amorphous SiO2 with 1.4 free OH per nm², ligand transfer O* + CF4 → O-CF3* + F*, which hands F to a top Si atom (originally bonded to 4 O), 1.45 nm² cell by ωB97M-V//r²SCAN+rVV10 (remark: not checked against measurements; a lower path may exist; one patch of a glass that a learned potential made; the site is in a strained three-membered ring; the surface is metastable, as it has a lower form) => activation barrier relative to the adsorbed state 3.37 eV, transition state energy with respect to the separated reactants 3.06 eV, reverse activation energy 4.08 eV, overall energy barrier (largest energy rise from any state to any later state) 3.37 eV